Formula; Symmetry; Case; Theory; Remark; Result
SrCeN2; R-3m; -; r2SCAN+rVV10; -; "lowest hole effective mass in any crystal direction 0.99 m0; maximum eigenvalue of the hole effective-mass tensor 1.26 m0; energy separation between the VBM and the opposite-spin valence band edge 0.00 eV; vertical energy spacing from the valence band edge to the next band below 0.06 eV"
orthorhombic LaNi3In6; Pmmn; -; r2SCAN; -; ΔEf -0.37 eV/atom
orthorhombic Ti2GeSi3; Pmmn; Cr as a dilute alloying solute; r2SCAN; -; "Cr solution enthalpy 0.52 eV; enthalpy of solution of Cr at saturation 1.22 eV; lattice volume change per dissolved chromium atom -2.6 Å³"
Hg3CdSe4; Pmn21; -; r2SCAN; -; "density 7.27 g/cc; decomposition energy (negative if stable) 11 meV per atom; cohesive energy Ec 1.95 eV/atom; total density of states (TDOS) at EF 0.00 per eV per atom"
Tl2Ru2O7; Fd-3m; -; r2SCAN; -; "shear modulus 82 GPa; Young's modulus (Y) 212 GPa"
TiNbSe5; P-1; -; r2SCAN+rVV10; -; total magnetic moment per atom 0.00 μB/atom
monoclinic Sc6AsS3; P21/m; -; r2SCAN; -; total magnetic moment per atom 0.00 μB/atom
BiTa7O19; P-6c2; interstitial Li; the study of a defect (r2SCAN, against HSE06's band edges); -; "E_form (mid-gap Fermi level, growth conditions favoring the defect) 0.05 eV; midgap interstitial formation energy E_form relative to the elemental phase -2.61 eV"
Hg4BeSe5; I-4; (100) surface; r2SCAN+rVV10; about 0.3 eV more on a face of like energy; "semilocal EA 5.11 eV; semi-local DFT ionization potential (IP) 5.30 eV"
orthorhombic WMo (010); Cmmm; -; r2SCAN; -; E_surf 3.27 J/m²
monoclinic Ni3Pd4 (111); C2/m; -; r2SCAN; -; E_vac − EF 4.65 eV
hexagonal Zr6MnBi2 (11-21); P-62m; -; r2SCAN; -; E_surf 1.44 J/m²
MgSc2O4; Fd-3m; -; the study of doping limits (r2SCAN, against HSE06's band edges); -; "n-type dopability limit below the conduction-band minimum (CBM) 0.58 eV; EF − EV at the p-type doping limit 2.01 eV"
monoclinic In2O2(TeO3); P21/c; -; r2SCAN; -; ΔEf -1.56 eV/atom
monoclinic Sr5Fe5O14 (100); C2/m; -; r2SCAN; -; E_surf 1.22 J/m²
orthorhombic RbLaCdS3; Cmcm; -; r2SCAN+rVV10; -; mean atomic volume 28.9 Å³/atom
C6H4B2N2SeCl6; C2/c; -; DD-RSH-CAM with spin-orbit coupling; -; calculated band gap Eg 3.83 eV
Ta5GaB2; I4/mcm; (001) surface; RPBE; -; RPBE Ead(OH) -2.033 eV
triclinic Co7PdSi8; P-1; non-spin-polarized; r2SCAN; -; mean atomic volume 11.8 Å³/atom
cubic YAuBi; F-43m; -; r2SCAN; -; ΔEf -0.70 eV/atom
MgGeP2; I-42d; -; r2SCAN; no self-trapped carrier was found; self-trapped hole (STH) binding energy 0.00 eV
L12 Ni3Pt (111); -; -; RPA, on RPBE's structures; -; adsorption energy ΔE_ads of H at the random-phase approximation (RPA) level -0.45 eV
rhombohedral Sc3InS6; R3; -; r2SCAN+rVV10; -; total magnetic moment per atom 0.00 μB/atom
monoclinic In8GeSi7O28; Cm; -; B3LYP; -; mean atomic volume 12.4 Å³/atom
HfVGa; I4/mmm; -; r2SCAN+rVV10; -; "elongation ratio of the Wulff shape 1; flatness of the Wulff polyhedron 1.1; Wulff-averaged surface energy 2.301 J/m²; formation energy ΔEf for a 5 nm crystallite -0.126 eV/atom; degree of sphericity of the equilibrium crystal habit 0.94"
hexagonal V4GaC3; P63/mmc; Ge as a dilute alloying solute; r2SCAN; -; "heat of solution of germanium on the carbon sublattice 4.02 eV; solution energy of Ge on the C site at saturation 4.02 eV; volume change per Ge atom substituting for C 12.0 Å³"
monoclinic Ba(C2H2O4)(C2O4)·2H2O; C2/c; -; r2SCAN; -; mean atomic volume 10.3 Å³/atom
rhombohedral Li3Pd3Tl2; R3m; -; r2SCAN; -; bulk modulus K 80 GPa
monoclinic ZrSn2F8; C2/m; -; r2SCAN+rVV10; -; calculated band gap Eg 4.13 eV
pyrite-type tin dioxide (111); Pa-3; -; r2SCAN; -; E_surf 1.31 J/m²
trigonal Ta3C2; P-3m1; -; r2SCAN; -; total magnetic moment per atom 0.00 μB/atom
Pb2Bi2Te4S; P-3m1; -; HSE06+D3; -; mean atomic volume 30.8 Å³/atom